Simulation summary

r²SCAN+rVV10 predicts that a single Cu adatom at a type-A step edge (square microfacet) of Zn(0001) (remark: the adatom is metastable, as it's lower once it enters or rearranges the surface) has a distance to the closest Zn atom at the foot of the step of 2.42 angstrom, a Bader atomic charge at the step foot of -0.16 e and a Hirshfeld local magnetic moment magnitude at the bottom of the step of 0.00 Bohr magnetons.

r²SCAN on HSE06 geometries predicts that an O–O defect pair (O_N–O_N) in h-boron nitride (at the measured lattice, charge -1, spin 1/2, about C1 symmetry, nucleus: B with 1 O at 1.41 Å, 1 N at 1.58 Å and 1 B at 1.63 Å, with the most spin) (remark: in a test radical the isotropic part was over 25% off the all-electron value) has a ¹¹B isotropic HFCC of 36.7 MHz and a dipolar hyperfine coupling T of ¹¹B (A∥ = a_iso + 2T) of 21.8 MHz.

G0W0@ωB97X-D3(BJ)//ωB97X-D3(BJ) gives gaseous Ta(O)H(OiPr)2 (name: hydridodiisopropoxooxotantalum) (remark: not checked against measurements) an ionisation energy of occupied level 7, counted from the highest, degenerate levels grouped of 12.2 eV, an ionisation energy of occupied level 8, counted from the highest, degenerate levels grouped of 13.2 eV, an ionisation energy of occupied level 9, counted from the highest, degenerate levels grouped of 13.4 eV, an ionisation energy of occupied level 10, counted from the highest, degenerate levels grouped of 14.1 eV, an ionisation energy of occupied level 11, counted from the highest, degenerate levels grouped of 14.1 eV and an ionisation energy of occupied level 12, counted from the highest, degenerate levels grouped of 15.2 eV.

DFT (r2SCAN) predicts that a Zn atom (bonded to 4 O; 3.79 Å from the defect) at interstitial H (charge -1; as a hydroxyl; nearest metals In at 2.4 Å, Zn at 2.5 Å, Zn at 2.5 Å, In at 2.6 Å and Zn at 3.4 Å) in amorphous oxide of In and Zn in the atomic ratio 1:2 (remark: not checked against measurements; a learned potential made the glass; it may ionize in a larger cell; metals trap two of the electrons, and in HSE06 such forms are almost never as stable as charge +1; without the cell's charged background, about 0.2 eV higher per unit of positive charge; with the core hole its sign may differ) has an initial-state Zn 1s binding energy relative to the average for zinc in the defect-free film of -0.22 eV and a ΔE_B(Zn 1s, initial state) with respect to the same site in the defect-free cell of -0.22 eV.

rev-vdW-DF2 predicts that BH₃(a) → BH₂(a) + H(a) on the Ru(0001) surface with a preadsorbed chlorine density of 6.9 atoms/nm² (surface cell area 1.02 nm²) (remark: not checked against measurements) has a reaction energy for separately adsorbed reactants and products of -0.32 eV.

r²SCAN molecular dynamics gives the recoil ejection of N from the surface of TiN(111), with a full layer of F in the places of the next N (17.59 eV N recoil perpendicular to and away from the surface, site 2.45 Å below the outermost atom, 6 N–Ti surface bonds, cell area 0.93 nm², 0 K, one run) a normal kinetic energy of the N atom at 37.02 fs of 1.89 eV, a normal kinetic energy of the N atom at 48.81 fs of 1.17 eV, a normal kinetic energy of the N atom at 60.76 fs of 0.87 eV and a normal kinetic energy of the N atom at 77.08 fs of 0.71 eV.

PBEsol on r²SCAN+rVV10 geometries predicts that a free-standing (0001) film of 7 cation layers cut from wurtzite (P63mc) AlN (2×2 cell, with 3 × (OH⁻ added on the positive face and H⁺ added on the negative face), doped with 1 La for Al per 33 Å² cell, dopants in the outermost cation layer at the polarization's positive face) (remark: the same calculation in r2SCAN+rVV10 missed its lab check; includes a lasting rearrangement of the host) has an energy of segregation from the slab's innermost layers (negative when energetically favourable) of -4.774 eV per La.

DFT (r2SCAN) predicts that cleavage along a (001) plane doped with Ni at Mo sites in molybdenum disilicide (I4/mmm) (C11b structure with 2.44 Ni atoms per nm² (equivalently 1 per 4 2D primitive cells), neutral cell, separation between planes 1.33 Å apart, both cleavage faces terminated by Si) (remark: not checked against measurements) has a change in rigid work of separation per Ni atom relative to the pure crystal of -1.65 eV, an ideal cleavage strength (rigid separation) of 32.0 GPa and a peak traction change Δσ_max/σ_max,0 relative to the pure crystal of -9.4 %.